Computed values

The H interstitial (H_i) in Mg10Zn5RuF32 in Pmmm was studied in the study of a defect (r2SCAN, against HSE06's band edges), where its defect formation energy at mid-gap under the most favorable growth conditions equals 0.62 eV. Within the study of a defect (r2SCAN, against HSE06's band edges, with one trapped carrier's self-interaction removed), N replacing O (N_O) in Sr3SbBO3 in P6_3/mmc is found to have a defect formation energy at mid-gap under the most favorable growth conditions of 0.63 eV. Within the study of a defect (r2SCAN+rVV10, against HSE06's band edges), B replacing C (B_C) in CuC2N3 in Cmcm is found to have a defect formation energy at mid-gap under the most favorable growth conditions of 1.99 eV. Within the study of a defect (r2SCAN+rVV10, against HSE06's band edges), the H interstitial (H_i) in SiSe in P2_1/c is found to have a defect formation energy at mid-gap under the most favorable growth conditions of 1.52 eV. K replacing Ba (K_Ba) in Ba3PtZrSe4S2 in Cc was studied in the study of a defect (r2SCAN, against HSE06's band edges, with one trapped carrier's self-interaction removed), where its defect formation energy at mid-gap under the most favorable growth conditions equals 0.31 eV. Within the study of a defect (r2SCAN, against HSE06's band edges), the Na interstitial (Na_i) in MgBeAl3BO8 in Pmn2_1 is found to have a defect formation energy at mid-gap under the most favorable growth conditions of 2.86 eV and an E_f(Na_i) at E_F = E_VBM + E_g/2 with μ_Na at its elemental value of 1.90 eV. The Mg vacancy (V_Mg) in Mg5In4Ga2O8(PO4)4 in C2/m was studied in the study of a defect (r2SCAN+rVV10, against HSE06's band edges, with one trapped carrier's self-interaction removed), where its defect formation energy at mid-gap under the most favorable growth conditions equals 1.29 eV. The Cu interstitial (Cu_i) in GaAl3N4 in I-42m was studied in the study of a defect (r2SCAN, against HSE06's band edges), where its defect formation energy at mid-gap under the most favorable growth conditions equals 4.17 eV and its E_f(Cu_i) at E_F = E_VBM + E_g/2 with μ_Cu at its elemental value equals 4.12 eV. Within the study of a defect (r2SCAN+rVV10, against HSE06's band edges, with one trapped carrier's self-interaction removed), Be on Al's site in AlTeAt in Pnma is found to have a defect formation energy at mid-gap under the most favorable growth conditions of -0.11 eV. Ni on Cu's site in LiCuHgHfO4 in P2/m was studied in the study of a defect (r2SCAN, against HSE06's band edges), where its defect formation energy at mid-gap under the most favorable growth conditions equals 1.51 eV. Within the study of a defect (r2SCAN, against HSE06's band edges, with one trapped carrier's self-interaction removed), Na replacing Sr (Na_Sr) in Sr2PI in R-3m is found to have a defect formation energy at mid-gap under the most favorable growth conditions of 0.76 eV. Within the study of a defect (r2SCAN, against HSE06's band edges, with one trapped carrier's self-interaction removed), P replacing S (P_S) in LiZn2Al2AsS4 in C2 is found to have a defect formation energy at mid-gap under the most favorable growth conditions of 0.70 eV. Within the study of a defect (r2SCAN, against HSE06's band edges, with one trapped carrier's self-interaction removed), N replacing O (N_O) in Ag2Au3Sc5O10 in C2/m is found to have a defect formation energy at mid-gap under the most favorable growth conditions of 4.26 eV. Within the study of a defect (r2SCAN+rVV10, against HSE06's band edges), the H interstitial (H_i) in kesterite-type Cu2ZnSiTe4 is found to have a defect formation energy at mid-gap under the most favorable growth conditions of 1.52 eV. Within the study of a defect (r2SCAN, against HSE06's band edges), N replacing S (N_S) in Mg3CdS4 in P-43m is found to have a defect formation energy at mid-gap under the most favorable growth conditions of 2.61 eV. Within the study of a defect (r2SCAN, against HSE06's band edges), the Au interstitial (Au_i) in Zn2SiO4-III in Pnma is found to have a defect formation energy at mid-gap under the most favorable growth conditions of 2.25 eV and an E_f(Au_i) at E_F = E_VBM + E_g/2 with μ_Au at its elemental value of 2.25 eV. The F interstitial (F_i) in AlSiAsO6 in P4_2nm was studied in the study of a defect (r2SCAN, against HSE06's band edges), where its defect formation energy at mid-gap under the most favorable growth conditions equals 6.50 eV and its E_f(F_i) at E_F = E_VBM + E_g/2 with μ_F at its elemental value equals 3.72 eV. The H interstitial (H_i) in Zn3BeTe4 in Pmn2_1 was studied in the study of a defect (r2SCAN+rVV10, against HSE06's band edges), where its defect formation energy at mid-gap under the most favorable growth conditions equals 1.64 eV. Within the study of a defect (r2SCAN+rVV10, against HSE06's band edges, with one trapped carrier's self-interaction removed), Li replacing Be (Li_Be) in MgZnBeTe3 in P3_1 is found to have a defect formation energy at mid-gap under the most favorable growth conditions of -0.27 eV. The H interstitial (H_i) in Be3Ge2SiAs6 in Pna2_1 was studied in the study of a defect (r2SCAN+rVV10, against HSE06's band edges), where its defect formation energy at mid-gap under the most favorable growth conditions equals 1.76 eV. The Ne interstitial (Ne_i) in zircon-type HfSiO4 was studied in the study of a defect (r2SCAN, against HSE06's band edges), where its defect formation energy at mid-gap under the most favorable growth conditions equals 3.55 eV and its interstitial E_f at E_F = E_g/2 (elemental chemical potential) equals 3.55 eV. Within the study of a defect (r2SCAN, against HSE06's band edges, with one trapped carrier's self-interaction removed), Mg replacing Al (Mg_Al) in BeAl10Si5C4N12 in P3m1 is found to have a defect formation energy at mid-gap under the most favorable growth conditions of 0.41 eV. Within the study of a defect (r2SCAN, against HSE06's band edges, with one trapped carrier's self-interaction removed), Sr replacing Y (Sr_Y) in YRh3O6 in P2_12_12_1 is found to have a defect formation energy at mid-gap under the most favorable growth conditions of -0.04 eV. Within the study of a defect (r2SCAN+rVV10, against HSE06's band edges, with one trapped carrier's self-interaction removed), Ge replacing As (Ge_As) in Al5As3S3 in P2_1 is found to have a defect formation energy at mid-gap under the most favorable growth conditions of 0.84 eV. Within the study of a defect (r2SCAN, against HSE06's band edges), the H interstitial (H_i) in Rb2CuSb in Cmcm is found to have a defect formation energy at mid-gap under the most favorable growth conditions of 1.26 eV and a H⁺ interstitial formation energy at the valence band edge of 0.62 eV. Within the study of a defect (r2SCAN+rVV10, against HSE06's band edges, with one trapped carrier's self-interaction removed), B replacing C (B_C) in GeSi11C12 in P31m is found to have a defect formation energy at mid-gap under the most favorable growth conditions of 1.77 eV. P replacing S (P_S) in YAgS2 in Pnma was studied in the study of a defect (r2SCAN, against HSE06's band edges), where its defect formation energy at mid-gap under the most favorable growth conditions equals 1.23 eV. Sb on Te's site in CuBe2InTe4 in I-4 was studied in the study of a defect (r2SCAN+rVV10, against HSE06's band edges, with one trapped carrier's self-interaction removed), where its defect formation energy at mid-gap under the most favorable growth conditions equals 0.79 eV. The H interstitial (H_i) in CaPbTe2 in R-3m was studied in the study of a defect (r2SCAN+rVV10, against HSE06's band edges), where its defect formation energy at mid-gap under the most favorable growth conditions equals 1.88 eV. The H interstitial (H_i) in Ga2BAs3 in Cc was studied in the study of a defect (r2SCAN, against HSE06's band edges), where its defect formation energy at mid-gap under the most favorable growth conditions equals 1.86 eV. Na on Ca's site in Ca13Bi3Se4I9 in R3 was studied in the study of a defect (r2SCAN, against HSE06's band edges, with one trapped carrier's self-interaction removed), where its defect formation energy at mid-gap under the most favorable growth conditions equals 0.14 eV. The H interstitial (H_i) in CaAl2O4 in P2_1/m was studied in the study of a defect (r2SCAN, against HSE06's band edges), where its defect formation energy at mid-gap under the most favorable growth conditions equals 1.92 eV.